Simulation summary

Ag4Al [Immm] (at 15 GPa) was studied in EAM (force field) (remark: without LO-TO splitting), where its highest phonon wavenumber at q = 0 (without LO–TO splitting) equals 296 1/cm.
GaAlBAs3 [No. 44] was studied in PBEsol+D3(BJ)-ATM (remark: doubtful), where its low-frequency dielectric constant equals 13.4.